Calculated properties

r²SCAN+rVV10 gives 1,3-dimethylimidazol-2-ylidene adsorbed on Mo(110), with half a layer of O in threefold hollows (2×1) (adsorbed without dissociation, 0.89/nm²) a shortest adsorbate–surface C–Mo distance of 2.30 Å, a maximum change in C–H bond length upon adsorption of 0.017 Å and a maximum change in C–N bond length upon adsorption of -0.010 Å.